Simulation summary

Compound	Symmetry	Case	Functional	Remark	Result
free-standing (001) slab of polar orthorhombic (Pca21) ZrO₂ with 6 cation layers	-	polar c axis, 1 O replaced by NH per 27 Å² cell on each surface, faces labeled by the as-cut polarization	LDA on r²SCAN+rVV10 geometries	not checked against measurements; the film left that phase as it relaxed, and what it became depends on the search; rough, as the bare film leaves this phase	energy change from the bare film (per O replaced by NH, taking up NH3 and giving off H2O, negative if favorable) 1.071 eV
amorphous Al₂O₃ capacitor with TiN(001) electrodes and 5.2 excess O atoms per nm²	-	O atom (bonded to 3 Al at 1.73 to 1.90 Å; 2.8 Å from the defect's centre; 3.5 Å into the amorphous Al2O3 from the electrode's outer plane) at interstitial O (1.7 Å into the amorphous Al2O3 from the electrode's outer plane) in a stack	LAK ΔSCF on r²SCAN geometries	atoms' shifts narrowly missed their lab check; one small model of the interface; the stack has a lower, rebuilt form; includes a wider rearrangement of the stack; atoms move off their sites; the oxide's binding energies are probably too high	core-level O 1s binding energy (from the Fermi level, calibrated to one measured line) 530.53 eV
six-coordinate site of α-AlF₃(011̄2)	-	ligand transfer F* + SiBr4 → Br* + SiFBr3, which hands Br to a top Al atom (originally bonded to 6 F), 1.92 nm² supercell	r²SCAN+rVV10	this method missed its lab check on barriers; a more strongly bound state lies off this path; the saddle may be that of another motion	overall barrier (largest rise from any state to a later one, desorption included) 0.65 eV
a-InGaZnO (In:Ga:Zn = 2:1:3)	-	H atom (of a hydroxyl; nearest O at 0.971 and 2.17 Å; its O has Zn at 1.94 Å (which has 4 O), Zn at 2.08 Å (4 O)) at an O vacancy holding two H (charge +2; as one H on metal and a hydroxyl; the missing O was bonded to 4 In; nearest metals In at 2.2 Å, In at 2.2 Å, In at 2.5 Å, Zn at 3.0 Å and In at 3.1 Å)	LAK on r²SCAN geometries	such values missed their lab check, which had only other elements; a learned potential made the glass; includes a lasting rearrangement of the glass	quadrupole coupling C_Q of ²H 0.282 MHz; field-gradient asymmetry η 0.04
cubic O₃Y₂	Ia3̄, no. 206	Al-Ge pair (Al(Y)–Ge(Y)), charge +1, on the Y site with 6 O at 2.28 Å and the Y site with 6 O at 2.25 to 2.33 Å, atom: Al with 5 O at 1.84 to 2.05 Å, part of the defect	PBEsol ΔSCF on r²SCAN geometries	such values missed their lab check, which had only other elements	core-level Al 2p binding-energy shift (relative to Al on Y's site at charge 0) 0.19 eV
amorphous ternary oxide containing indium and zinc in a mole ratio of 2 to 1	-	hydroxyl's H at interstitial H (charge +1)	DFT (r2SCAN)	such values missed their lab check, which had only other elements; a learned potential made the glass; some sites aren't minima in HSE06; some sites include a lasting rearrangement of the glass	size of the quadrupole coupling C_Q of ²H (mean over 32 sites) 0.234 MHz; size of the quadrupole coupling C_Q of ²H (lowest of 32 sites) 0.143 MHz; size of the quadrupole coupling C_Q of ²H (highest of 32 sites) 0.303 MHz; scatter (1σ) of the size of the quadrupole coupling C_Q of ²H (over 32 sites) 0.040 MHz; size of the quadrupole coupling C_Q of ²H (mean over the 5 sites where its O is bonded to 2 In) 0.211 MHz; size of the quadrupole coupling C_Q of ²H (mean over the 10 sites where its O is bonded to 2 In and 1 Zn) 0.227 MHz
amorphous ternary oxide containing indium and gallium in a mole ratio of 1 to 1	-	O atom (bonded to 1 In and 2 Ga; 3.71 Å from the defect) at interstitial H (charge +1; as a hydroxyl; nearest metals Ga at 2.5 Å, In at 2.6 Å, In at 2.9 Å, Ga at 3.1 Å and Ga at 3.2 Å)	HSE06 on r²SCAN geometries	such values missed their lab check; a learned potential made the glass	quadrupole coupling C_Q of ¹⁷O 5.55 MHz
w-AlN	-	Cr-on-Al substitution (Cr(Al)), charge 0, spin 3/2, about Cs symmetry, nucleus: Cr with 4 N at 1.95 to 1.98 Å, part of the defect and with the most spin	DD-PBE0 on HSE06 geometries	transition-metal guests' couplings missed their lab check; the orbital term is left out, and may be large	isotropic ⁵³Cr hyperfine coupling a 22.1 MHz; axial ⁵³Cr hyperfine coupling b (A∥ = a + 2b) 4.48 MHz
Ga-doped m-Hf₀.₂₅Zr₀.₇₅O₂ (P21/c), 6.25 cat% Ga, with 1.56% compensating O vacancies	-	zero pressure, one Zr₂₃Hf₇Ga₂O₆₃ SQS	r²SCAN+rVV10	-	monoclinic angle 99.1 degrees; volume per cation site 34.73 Å³
interstitial H near the interface of amorphous HfO2 on monolayer MoS2	-	0.5 Å into the amorphous HfO2 from interface 2, bonded to 1 O at charge +1, bonded to 1 S at charge -1	HSE06+D3(BJ)	one site in one model	net spin moment (charge state -1) 0.00 μB; length of the H atom's shortest bond, to S (charge state -1) 1.390 Å; intrinsic atomic orbital (IAO) charge of the H atom (charge state -1) 0.03 e
ZnF* dissociation to Zn* and F* on the Pt(111) surface	-	-	RPBE//rev-vdW-DF2	this method puts whole depositions too far uphill	reaction energy (each species adsorbed separately) 1.40 eV
HfO₂:(Al,V) in the polar Pca2₁ phase, on 3.12% and 3.12% of cation sites respectively	-	fully relaxed, one Hf₃₀AlVO₆₄ SQS, uniform shift-across (SA) switching path through Pbcm, O passing through the cation planes	DFT (r2SCAN)	the same calculation in r2SCAN+rVV10 missed its lab check; real films switch at far lower fields	intrinsic coercive field from the path's steepest slope (forward) 16.1 MV/cm; intrinsic coercive field from the path's steepest slope (backward) 16.9 MV/cm
Ga₂O₃ with an amorphous structure	-	O atom (neighbours Ga at 1.82 Å (which has 4 O), Ga at 1.94 Å (5 O), Ga at 1.98 Å (6 O); 2.28 Å from the defect) at an O vacancy (charge +2; the missing O was bonded to 3 Ga; nearest metals Ga at 2.1 Å, Ga at 2.1 Å, Ga at 2.2 Å, Ga at 3.1 Å and Ga at 3.1 Å)	DFT (r2SCAN)	not checked against measurements; a learned potential made the glass; without the cell's charged background, about 0.2 eV higher per unit of positive charge; with the core hole its sign may differ	initial-state O 1s binding-energy shift (relative to its element's mean in the defect-free film) 0.91 eV; initial-state O 1s binding-energy shift (relative to the same atom without the defect) 0.88 eV
unsaturated bond on a Si atom bonded to three other Si atoms, close to the interface of SiO₂ on Si(001), model 3	-	0.8 Å into the Si from interface 2, total charge 0, reaction: Si• + H2O → Si-OH + H	HISS	one path at one site in one model; the bonds that change differ from those named; the released atom ends up bonded, not free; not checked against measurements	energy of the transition state relative to the neutral dangling bond alone and H2O in the gas 1.18 eV
NNb₂	P3̄1m, no. 162	Os-on-Nb substitution (Os(Nb))	optB86b-vdW on r²SCAN geometries	not checked against measurements	solution energy (against bulk Os and bulk Nb) 2.59 eV
Ruddlesden-Popper Sr4Zr3O10	-	(001) film at 0% biaxial strain, space group P21/c	r²SCAN+rVV10	not checked against measurements; the Ruddlesden-Popper cell can't hold tilts that may lower it	mean bond length of Sr 2.636 Å; shortest bond of Sr 2.430 Å; effective coordination number of Sr 7; largest displacement of Sr from its ideal site 0.19 Å; mean bond length of Zr 2.095 Å; shortest bond of Zr 2.082 Å
O vacancy close to the Si(001)/HfSiO₄ interface	-	in amorphous HfSiO₄, 7.1 Å from interface 1 (HfSiO₄ on the top Si(001) surface), site bonded to 2 Hf and 1 Si	hybrid DFT (HSE06)	one site in one model	net spin moment (charge state +2) 0.00 μB; shortest distance across the vacancy, Hf-Hf (charge state +2) 3.40 Å
reactant complex of the gas-phase ligand exchange Ti(N(CH3)2)3Cp + AlH3 → TiH(N(CH3)2)3 + AlH2Cp	-	singlet spin state	PBE0-D3(BJ)//ωB97X-D3(BJ)	not checked against measurements	enthalpy at 298 K relative to the separated reactants -123.7 kJ/mol
monoclinic HfO₂	-	Al-Zr pair (Al(Hf)–Zr(Hf)), charge -1, atom: Zr with 7 O at 2.04 to 2.33 Å, part of the defect	HSE06 ΔSCF on r²SCAN geometries	such values missed their lab check, which had only other elements	core-level Zr 3d binding-energy shift (relative to Zr on Hf's site at charge 0) -0.07 eV
Mn at the metal/ceramic-type coincidence boundary joining Ir(111) to the Si-terminated (111) face of 3C-SiC	-	most open Ir site, solute density 1/0.77 nm⁻², coincidence cell 4:3, twist 30°, ε(SiC) = 1.9%, 1.9%	DFT (r2SCAN)	not checked against measurements; an idealized interface, with no sites tried inside the SiC	segregation energy from a substitutional site in bulk Ir (negative if bound) -0.39 eV
Si(100)-(2×1) with 0.5 ML OH and 0.5 ML H (one of each on every dimer, OH all on one side of the row)	-	band of the antisymmetric deformation of CH3 bonded to N (mixed with the antisymmetric deformation of CH3 bonded to C; the lower in wavenumber of 2 such; 3 modes per cell) at the reacting site after the step O-H* + Hf(NEtMe)4 → O-Hf(NEtMe)3* + HNEtMe, 1.2 nm² surface cell	r²SCAN+rVV10	the product may have lower forms	harmonic wavenumber (as seen by a field normal to the surface) 1450 cm-1; harmonic wavenumber (as seen by a field parallel to the surface) 1442 cm-1
clean C54 TiSi₂(001) surface	-	Cl atom (bonded to Ti of the surface; one of 2 alike) of reacted SnCl4 (split into Cl2Sn (on Si and Ti) and 2 × Cl (on Ti)), adsorbate coverage of 0.64 per nm²	r²SCAN on r²SCAN+rVV10 geometries	the thin slab distorts; the surface is metastable, as it has a lower form; other products may be lower	Bader charge of Cl (ground state) -0.62 e; Bader charge of Cl (with the core hole, counting its charge) 0.00 e; adsorbate's gain of Bader electrons with the core hole (which overstates the charge transfer) 0.51
AlGa₃P₄	P4̄3m, no. 215	Bi-on-Ga substitution (Bi(Ga)), atomically ordered alloy	DFT (r2SCAN)	-	distance from the Bi atom to its nearest neighbour, P (charge 0) 2.71 Å; displacement of the Bi atom from the lattice site (charge 0) 0.01 Å
CdTe (space group F-43m) doped with 9.0×10²⁰ cm⁻³ Cl occupying 6.25% of the Te sublattice	-	without spin-orbit coupling, r2SCAN+rVV10 cell size and shape kept as before doping, periodically spaced neutral dopants	TASK on r²SCAN geometries	not checked against measurements	spectral weight kept by the unfolded band (at the Fermi surface) 68 %; share of the band on Cl (at the Fermi surface) 3.7 %; share of the band on the replaced atom before doping (at the Fermi surface) 2.7 %
surface reaction RhCl(CO)₂(ads) + Al(ads) → Rh(CO)₂(ads) + AlCl(ads) on Rh(111) bearing 11.9 preadsorbed Al per nm²	-	supercell area of 1.01 nm²	RPBE//rev-vdW-DF2	a bond is so stretched that an adsorbate may be little more than its pieces; an adsorbed state may be short-lived; it may split as it lands; the surface itself rearranges; the layer rearranges into a higher form than its reference, and a lower one may exist; the search may have missed a lower arrangement of the layer; the barrier may be too low, as DFT didn't follow the whole path; no saddle, as the path falls straight to the products	energy of the proposed path's top above the separately adsorbed reactants 0.04 eV
γ-InSe (R3m) with 2 at.% of the Se sublattice occupied by P (3.4×10^20 cm^-3)	-	bulk, neutral dopants in a periodic supercell, site with 3 In neighbors below the layer midplane (along z), pristine r2SCAN+rVV10 lattice constants, 3m site symmetry, SOC neglected	LAK on r²SCAN+rVV10 geometries	not checked against measurements; another form is close in energy, and other methods may prefer it	band velocity relative to the undoped band's (corrected for the array's band folding, at the Fermi surface) 0.97; spectral weight kept by the unfolded band (at the Fermi surface) 71 %; share of the band on P (at the Fermi surface) 12 %; share of the band on the replaced atom before doping (at the Fermi surface) 1.4 %
diamond-cubic Ge	Fd3̄m, no. 227	Ga-N pair (Ga(Ge)–N(Ge)), most stable configuration of each charge state	hybrid DFT (HSE06)	-	change in formation energy at a hydrostatic volume change of -1.5% (charge 0) -185 meV; change in formation energy at a hydrostatic volume change of +1.5% (charge 0) 176 meV; change in formation energy at -2% biaxial strain in the (001) plane in the most favourable orientation (charge 0) -342 meV; change in formation energy at +2% biaxial strain in the (001) plane in the most favourable orientation (charge 0) 287 meV; change in formation energy at -1% strain under uniaxial stress along [110] in the most favourable orientation (charge 0) -81 meV; change in formation energy at +1% strain under uniaxial stress along [110] in the most favourable orientation (charge 0) 72 meV
earliest transition state on the aqueous HO₂⁻ oxidation path of the Si-Si bond of the silicon cluster SiF₃-SiH₂F	-	3 further explicit waters, etchant at 1 mol/L, multistep oxidation; at this point: Si-O forms and 2 H transfers	ωB97M-V/SMD//B3LYP-D4	-	Si-Si Wiberg bond order (bond to the leaving group) 0.89; intrinsic atomic orbital charge on the central Si 1.63 e; intrinsic atomic orbital charge on the leaving Si 0.85 e; Si-O Wiberg bond order (forming bond) 0.23
carbon on the oxygen site with added hydrogen near the interface of a-HfO₂ on a-InGaZnO₄	-	6.1 Å into the a-InGaZnO₄ from interface 1	TASK	one site in one model; shallow levels aren't counted; the passivant doesn't stay bonded at the defect; includes a wider rearrangement of the stack; its depth differs with its charge	stable charge across the gap of amorphous InGaZnO4 7 e
interstitial O in amorphous In-Ga-Zn-O with an In:Ga:Zn atomic ratio of 3:1:1	-	site hosting a peroxo group at net defect charge 0, with Zn–O (1.97 Å) and Ga–O (2.04 Å) bonds to one atom and two In–O bonds (2.09, 2.19 Å) to the other	hybrid DFT (HSE06)	a learned potential made the glass; not checked against measurements, and a related check on crystals missed; the RPA puts such levels lower in energy; one site in one model; includes a lasting rearrangement of the glass	transition level below conduction band (0/-2) 0.46 eV
cubic La2O3	Ia-3	As on La's site, on the 8a site with 6 O neighbours at a mean 2.45 Å	DFT (r2SCAN)	-	Bader charge of the As atom (defect charge +2) 2.76 e; Bader charge of the As atom (defect charge 0) 1.73 e
CH₃ on the Al/Ni-terminated (110) facet of NiAl after preadsorption of 3.7 Cp rings per nm²	-	supercell area of 1.64 nm²	rev-vdW-DF2	-	shortest bond from adsorbate C to surface Al 2.06 Å; C-H bond length within the adsorbate 1.10 Å